SCAN run on monoclinic W2Mo2SeSTe6 (Cm, No. 8) finished: calculated energy gap = 0.5 eV
PBE0@PBE run on monoclinic Hf3Zr2S9Se (Cm, No. 8), ultrathin sheet, 1L nanosheet finished: calculated energy gap = 2.7 eV